| compound | space group | system | functional | result |
|---|---|---|---|---|
| Ba$_{2}$TeCl$_{2}$ | P$\bar{3}$m1 | - | WC | lowest optical phonon frequency at Γ (imaginary shown as negative) 62.77 1/cm |
| Ag$_{2}$HgGeS$_{3}$Te | Cm | +1.5% (001) biaxial strain | r2SCAN | lowest optical phonon frequency at Γ (imaginary shown as negative) 16.37 1/cm |
| Hg2Zn3Se4Te | R3m | - | PET-MAD-S 1.6 (machine-learned potential) | lowest optical phonon frequency at Γ (imaginary shown as negative) 18.18 1/cm |
| delafossite YCuO$_{2}$ | R$\bar{3}$m | -1% (11$\bar{2}$0) biaxial strain | PBEsol | lowest optical phonon frequency at Γ (imaginary shown as negative) 121.8 1/cm; mean high-frequency relative permittivity 5.094; directionally averaged long-wavelength refractive index 2.257 |
| ordered Lu$_{2}$Se$_{2.5}$S$_{0.5}$ | P$\bar{1}$ | at the lattice parameters of Y$_{4}$Se$_{5}$S | PBEsol | lowest optical phonon frequency at Γ (imaginary shown as negative) 56.12 1/cm; mean high-frequency relative permittivity 7.585; directionally averaged long-wavelength refractive index 2.754 |
| RhCu$_{7}$ | Fm$\bar{3}$m | - | HSE06 | lowest optical phonon frequency at Γ (imaginary shown as negative) 101.8 1/cm |
| NbIrP | P-62m | - | PBEsol | lowest optical phonon frequency at Γ (imaginary shown as negative) 103.3 1/cm |
| NaSr$_{2}$LaSe$_{4}$ | P2/m | - | HSE06 | lowest optical phonon frequency at Γ (imaginary shown as negative) 63.36 1/cm |
| BeCd$_{2}$Zn$_{2}$Te$_{5}$ | R3m | - | PBEsol | lowest optical phonon frequency at Γ (imaginary shown as negative) 22.97 1/cm |
| Cd7S3SeTe3 | R3m | - | PBEsol | lowest optical phonon frequency at Γ (imaginary shown as negative) 17.10 1/cm |
| CoAlSi | P2$_{1}$/m | - | HSE06 | lowest optical phonon frequency at Γ (imaginary shown as negative) 187.7 1/cm |
| 1T-VS$_{2}$ | - | +1.12% shear, axes [11$\bar{2}$0] and [0001] | rVV10 | lowest optical phonon frequency at Γ (imaginary shown as negative) 173.9 1/cm |
| Ag$_{2}$CuSbS$_{4}$ | I$\bar{4}$2m | - | PET-OMat-S (machine-learned potential) | lowest optical phonon frequency at Γ (imaginary shown as negative) 46.81 1/cm; mean phonon thermal conductivity κ$_{ph}$ at a temperature of 300 K 1.311 W/(m·K); κ$_{lat}$ ⊥ c at 300 K 1.392 W/(m·K); lattice thermal conductivity parallel to c (300 K) 1.149 W/(m·K); isotropic average of the lattice thermal conductivity tensor at 300 K in the absence of isotopic disorder 1.314 W/(m·K) |
| ordered In$_{0.25}$Ga$_{0.75}$P$_{0.75}$As$_{0.25}$ | R3m | - | PBEsol | lowest optical phonon frequency at Γ (imaginary shown as negative) 41.92 1/cm |
| Ag$_{2}$AuTlTiS$_{4}$ | P$\bar{4}$2m | - | HSE06 | lowest optical phonon frequency at Γ (imaginary shown as negative) 21.07 1/cm |
| In$_{2}$Te$_{5}$ | C2/m | - | r2SCAN+D3(BJ) | lowest optical phonon frequency at Γ (imaginary shown as negative) 32.32 1/cm |